Computed values

Q: What does r2SCAN+rVV10 give for Bi3Ag4Ba2Sb (P-4m2, #115)?
A: The optical dielectric constant (real part, 633 nm) is 7.1 and the Im(ε) at 633 nm is 15.